| Formula | Space group | Theory | Volume [Å³ per atom] |
|---|---|---|---|
| SnReO5 | Amm2 | PET-OMat-S (machine-learned potential) | 14.3 |